Simulation summary

hydroxylated monoclinic HfO2(001), with 7.6 bridging OH per nm², Si atom (in C3H9Si; bonded to 3 C, and to O of the surface) of the adsorbed product of the step O-H* + SiMe3(NMe2) → O-SiMe3* + HNMe2, coverage 0.95 per nm² by r2SCAN+rVV10 (remark: the product may have lower forms) => shortest bond length Si-C 1.86 Å, longest bond length Si-C 1.87 Å, bond length Si-O (to the surface) 1.66 Å, height above the adsorbate-free surface's top heavy atom 1.6 Å
Ir(CH$_2$CHCH$_2$)$_2$(CH$_2$CCH$_2$)* → Ir(CH$_2$CHCH$_2$)$_2$* + CH$_2$CCH$_2$* step on the Si-terminated IrSi(011) surface, indexed with b < a < c by rev-vdW-DF2 (remark: this method puts whole depositions too far uphill) => reaction energy (each species adsorbed separately) 0.00 eV
hexagonal La2O3 in P-3m1, N on O's site next to N on O's site, in its lowest form at each charge by DD-r2SCAN (remark: not checked against measurements) => relaxation volume (charge +2, Fermi level at the valence band top) 16.3 Å³, relaxation volume (charge +2, Fermi level at the conduction band bottom) 17.2 Å³
gas-phase ion-pair formation e⁻ + SnCl3(OMe) → SnCl2(OMe)⁺ + Cl⁻ + e⁻ by r2SCAN-D4//ωB97X-D3(BJ) (remark: not checked against measurements) => thermochemical threshold energy at 0 K 8.32 eV
aluminum nitride in P6$_3$mc, wurtzite structure, in shear on (11-20) along [0001], other stresses relaxed by PBEsol => true shear stress (at 1.4% shear strain) 1.56 GPa, true shear stress (at 3.5% shear strain) 3.89 GPa, true shear stress (at 7% shear strain) 7.73 GPa, true shear stress (at 10.5% shear strain) 11.5 GPa, true shear stress (at 14% shear strain) 15.0 GPa, true shear stress (at 17.5% shear strain) 18.3 GPa
methylated amorphous SiO2 (a model of SiOCH), with 2.8 Si-CH3 and 1.4 OH per nm², bis(2,4-dimethylpentadienyl)ruthenium adsorbed on a full inhibitor layer of (dimethylamino)trimethylsilane (bound by SiMe3(NMe2) + H* → SiC3H9* + C2H7N; 0.7 per nm²), 1.45 nm² cell, gas at 10 Pa by transition-state theory on rev-vdW-DF2//r2SCAN+rVV10 (remark: not checked against measurements; one patch of a glass that a learned potential made; the slab may have a lower form; with estimated vibrations) => log10 of the equilibrium fractional coverage by the intact molecule, ignoring reactions (250 °C) -10.0
AlMe2Cl adsorbed on GaN(0001), with three Cl for every four top Ga atoms, coverage 0.95 per nm², intact by HSE06-D3//r2SCAN+rVV10 (remark: not checked against measurements; the slab has an unscreened polarization field; at best metastable, as a reacted form is lower in r2SCAN+rVV10; a bond of the surface opens) => adsorption energy (against half a free [AlMe2Cl]2 molecule) -0.18 eV
NH$_2$/NH-terminated amorphous Si$_3$N$_4$ (4.3 NH$_2$/nm², 4.3 NH/nm²), reaction Ru(tmm)(CO)3 → Ru(tmm)(CO)2* + CO (Ru(tmm)(CO)3 = tricarbonyl(trimethylenemethane)ruthenium) at a full inhibitor layer of benzenethiol (bound by PhSH + NH2* → C6H5S* + NH3; 3.4 per nm²), 1.16 nm² cell by optB88-vdW//r2SCAN+rVV10 (remark: not checked against measurements; a higher saddle may lie on the way; from a constrained structure, not a true saddle; its edge-sharing tetrahedra may be unusually reactive; one patch of a glass that a learned potential made; the slab has a lower form) => transition-state energy (relative to the separated reactants) 2.33 eV, activation barrier (from the adsorbed state) 2.97 eV, shift of the transition-state energy by the inhibitor (inhibited less uninhibited surface, each at its best site) 1.62 eV
fluorine incorporated in place of oxygen in an amorphous In-Ga-O network (In-to-Ga ratio of 2 to 1), at an O site originally bonded to In at 2.08 Å, In at 2.14 Å, In at 2.15 Å, In at 2.40 Å, Fermi level at the conduction band minimum, against ½F2 and ½O2 by HSE06 (remark: a learned potential made the glass; not checked against measurements; one site in one model) => formation energy (charge +1) -1.51 eV, formation energy (charge -1) 1.50 eV
Ti in P63/mmc, I2 stacking fault on (0001), under 2% compressive biaxial strain in the plane by RPBE on r2SCAN geometries (remark: not checked against measurements) => fault energy 285 mJ/m²
boron arsenide in F$\bar{4}$3m, in tension along [100], other stresses relaxed by r2SCAN => transverse strain (along [010], at 15% tensile strain) -1.4 %, transverse strain (along [010], at 17.5% tensile strain) -1.4 %, transverse strain (along [010], at 20% tensile strain) -1.3 %, transverse strain (along [010], at 22.5% tensile strain) -1.2 %, transverse strain (along [010], at 25% tensile strain) -1.1 %, transverse strain (along [010], at 27.5% tensile strain) -1.0 %
Si2N2O in Cmc21, N on O's site, charge +1, spin 1, about Cs symmetry, nucleus: N with 3 Si at 1.69 to 1.74 Å, 2.73 Å from the atom with the most spin, mean of 2 alike by DD-PBE0 on HSE06 geometries (remark: HSE06, which gave the structure, may spread the hole too far) => isotropic ¹⁴N hyperfine coupling a 3.77 MHz, axial ¹⁴N hyperfine coupling b (A∥ = a + 2b) 2.27 MHz, quadrupole coupling eQVzz/h of ¹⁴N -1.81 MHz, net spin on the atom (in its Voronoi cell) 0.075 electrons
rock-salt scandium phosphide, r2SCAN structure by LAK => ballistic conductance per area (across the (001) plane) 0.122 ×10¹⁵ S/m², ballistic conductance per area (across the (110) plane) 0.125 ×10¹⁵ S/m², ballistic conductance per area (across the (111) plane) 0.127 ×10¹⁵ S/m²
amorphous In-Ga-Zn oxide (In:Ga:Zn = 1:3:6), Ga atom (neighbours O at 1.79, 1.84 and 1.87 Å; nearest metal Ga at 2.62 Å; 2.55 Å from the defect) with the most spin in its sphere at an O vacancy (charge +1; the missing O was bonded to 1 Ga and 3 Zn; nearest metals Zn at 2.1 Å, Zn at 2.2 Å, Zn at 2.5 Å, Ga at 2.5 Å and Ga at 3.1 Å) by r2SCAN (remark: a learned potential made the glass; this form is never the stable one in HSE06) => net s spin on the atom (in its PAW sphere) 0.053 electrons, net p spin on the atom (in its PAW sphere) 0.102 electrons, net d spin on the atom (in its PAW sphere) 0.020 electrons
reaction SiH$_2$(SiH$_3$)-SiH$_3$ + NH$_2$O⁻ (Si-Si cleavage, aqueous, Si cluster model), 3 further explicit waters, etchant at 1 mol/L, associative path by ωB97M-V/SMD//B3LYP-D4 (remark: this method missed its lab check) => Gibbs energy of the product complex relative to the separated reactants (25 °C) -66.5 kJ/mol
clean Si(001)-(2×1) under +1.5% biaxial strain, reaction PH3(g) → PH2* + H* (dissociative adsorption) at the two atoms of one dimer (bare Si and bare Si), 2.44 nm² cell by RPBE//r2SCAN+rVV10 (remark: r2SCAN+rVV10 missed its lab check on barriers) => activation barrier (from the adsorbed state) 0.63 eV, transition-state energy (relative to the separated reactants) -0.10 eV, reverse barrier 1.70 eV
In-Ga-O in the amorphous phase (In:Ga at. ratio 1:1), O atom (bonded to 3 Ga; 2.72 Å from the defect) at an O vacancy holding two H (charge 0; as two H on metals; the missing O was bonded to 1 In and 2 Ga; nearest metals Ga at 1.9 Å, Ga at 2.0 Å, In at 2.2 Å, In at 3.2 Å and Ga at 3.2 Å) by LAK on r2SCAN geometries (remark: such values missed their lab check; a learned potential made the glass) => quadrupole coupling C_Q of ¹⁷O 3.86 MHz
bare Cu(111) surface, reaction HfCp(NMe2)3 → Hf(C5H5)(NMe2)2* + NMe2* (HfCp(NMe2)3 = (cyclopentadienyl)tris(dimethylamido)hafnium) at a full inhibitor layer of trichloro(propyl)silane (bound by Si(nPr)Cl3 → SiC3H7Cl2* + Cl*; 2.0 per nm²), 1.48 nm² cell by r2SCAN+rVV10 (remark: not checked against measurements; an unconfirmed saddle; the inhibitors move aside, over an unknown barrier) => transition-state energy (relative to the separated reactants) 0.84 eV, activation barrier (from the adsorbed state) 1.69 eV, shift of the transition-state energy by the inhibitor (inhibited less uninhibited surface, each at its best site) 1.62 eV
zinc selenide in F$\bar{4}$3m, substitutional Be on the Zn site at the (111) intrinsic stacking fault, charge 0 by HSE06 on r2SCAN geometries (remark: not checked against measurements) => segregation energy (on the site nearest the fault plane, negative if bound) 0.016 eV, segregation energy (on the lowest site near the fault, negative if bound) -0.002 eV
dissociative attachment process e + HCN → H + CN⁻ in the gas phase, parent molecule: hydrogen cyanide by B2GP-PLYP-D3(BJ)//ωB97X-D3(BJ) (remark: not checked against measurements) => thermochemical threshold energy at 0 K 1.51 eV
unpassivated, adsorbate-free Si(001) surface, 2×1, reaction PH3(g) → PH2* + H* (dissociative adsorption; PH2 goes to the Si atom and H to the Ge atom) at neighbouring atoms of two dimers in one row (bare Si and bare Ge), 2.36 nm² cell by r2SCAN+rVV10 (remark: not checked against measurements) => adsorption energy before reaction (negative if bound) -1.27 eV
Hf-substituted perovskite SrTiO$_3$ (6 Hf on Ti sites per 8 formula units), one quasi-random cell, stress-free, space group P21 by r2SCAN+rVV10 (remark: not checked against measurements) => mean bond length of Sr 2.711 Å, shortest bond of Sr 2.485 Å, effective coordination number of Sr 9.1, largest displacement of Sr from its ideal site 0.16 Å, mean bond length of Hf 2.069 Å, shortest bond of Hf 2.053 Å
amorphous phase of In-Ga-Zn-O with 3:2:1 cation stoichiometry, O atom (bonded to 2 In and 1 Zn; 2.62 Å from the defect) at interstitial H (charge -1; as H on metal; nearest metals In at 1.9 Å, In at 1.9 Å, Zn at 2.7 Å, In at 3.2 Å and In at 3.3 Å) by HSE06 on r2SCAN geometries (remark: such values missed their lab check; a learned potential made the glass; usually not the lowest form at this charge) => quadrupole coupling C_Q of ¹⁷O 3.49 MHz
4H-silicon carbide in P6$_3$mc, vacancy–H defect pair (v$_{\mathrm{C}}$–H$_{\mathrm{i}}$), 4H polytype, charge +1, Cs symmetry, local vibrational mode: the only one, mainly a stretch of Si-H by r2SCAN (remark: may depend on the cell's size and k-points; rough, as the stretch pulls hard on its neighbours) => harmonic wavenumber 1622 cm-1, harmonic wavenumber (D in place of the defect's H) 1178 cm-1
V_O in a stack of (010) m-HfO$_2$ between Mo(110) electrodes, 7.1 Å from the electrode's outer plane at interface 2, in the monoclinic HfO2, at a site bonded to 3 Hf, 9.4×10¹³ per cm² by LAK (remark: one site in one model; not checked against measurements) => formation energy at the electrode's Fermi level (against O2 molecules) 6.72 eV, scavenging energy to move this site's O into the electrode (negative if favourable) (between the electrode's inner atoms) 6.11 eV, energy to move this site's O to the nearer interface (negative if favourable) 1.79 eV
pristine W(110), O atom (in C5O5W; bonded to C, and to W of the surface) of the adsorbed product of the step W(CO)6 → W(CO)5* + CO*, coverage 0.88 per nm² by PBEsol ΔSCF on r2SCAN+rVV10 geometries (remark: its lab check passed, but had no case like this; the product may have lower forms) => core-level O 1s binding energy (from the Fermi level, calibrated to one measured line) 530.96 eV
InN in P63mc, I2 stacking fault on (0001), under 3% compressive strain along the plane's normal, counting the work against that constant stress by LDA on r2SCAN geometries => step in an electron's potential energy across the fault (going towards the cation face) -0.238 eV
Sn$_2$Au$_7$Rb$_4$ in R$\bar{3}$m, r2SCAN structure by PBEsol => ballistic conductance per area (across the (0001) plane) 0.201 ×10¹⁵ S/m², ballistic conductance per area (across the (10-10) plane) 0.153 ×10¹⁵ S/m², ballistic conductance per area (across the (11-20) plane) 0.151 ×10¹⁵ S/m², ballistic conductance per area (across the (10-11) plane) 0.156 ×10¹⁵ S/m²
inward diffusion of N at the Si-terminated tetragonal MoSi2(112) surface, the most weakly bound atom of an adsorbed layer of 4.8 N atoms/nm² (4 per cell), with the others left on the surface, from its most stable site on the surface to that up to 2.15 Å deep by BEEF-vdW + harmonic transition-state theory on rescaled rev-vdW-DF2 geometries and vibrations (remark: not checked against measurements) => log10 of the rate constant in s⁻¹ (200 °C) -8.3, log10 of the rate constant in s⁻¹ (300 °C) -4.6, log10 of the rate constant in s⁻¹ (400 °C) -1.9
BH$_2$ adsorbed on the Ru (10$\bar{1}$1) facet by rev-vdW-DF2 => shortest bond from adsorbate B to surface Ru 2.12 Å, shortest bond from adsorbate H to surface Ru 1.82 Å, longest B-H bond length within the adsorbate 1.35 Å
cleavage of the Si–N bond of the silicon nitride cluster model Si(NHSiH$_3$)(NH$_2$)$_2$-NHSiH$_3$ by H$_3$PO$_4$ in aqueous solution, 3 further explicit waters, etchant at 1 mol/L, associative path by ωB97M-V/C-PCM//B3LYP-D4 (remark: this method missed its lab check; probably overstates the barrier, as another protonated group would leave first; ωB97M-V's Si-N barriers are far below those from measured etch rates) => Gibbs energy barrier at 25 °C (largest rise from the reactants or any minimum reached first, even off the path) 55.6 kJ/mol, log10 of the Eyring rate per bond in s⁻¹ (25 °C, 1 mol/L of etchant) 3.0
amorphous phase of In-Ga-Zn-O with 3:1:2 cation stoichiometry, Zn atom (bonded to 4 O; 3.22 Å from the defect) at an O vacancy holding one H (charge +1; as H on metal; the missing O was bonded to 3 In and 1 Ga; nearest metals In at 2.0 Å, In at 2.2 Å, In at 2.3 Å, Ga at 2.8 Å and Zn at 3.2 Å) by LAK on r2SCAN geometries (remark: such values missed their lab check; a learned potential made the glass) => quadrupole coupling C_Q of ⁶⁷Zn 13.0 MHz